Simulation summary

a-SiO$_{2}$ (4.1 OH/nm²), Si2H6 adsorbed, 1.45 nm² cell | r2SCAN+rVV10 (remark: one patch of a glass that a learned potential made; the slab has a lower form) | adsorption-induced change in cell dipole moment, positive with the positive end outward: 0.01 e Å | ΔE$_{ZPE}$ of adsorption: 0.03 eV | adsorption entropy ΔS$_{ads}$ at 250 °C and 1 bar, harmonic approximation: -136 J/(mol K)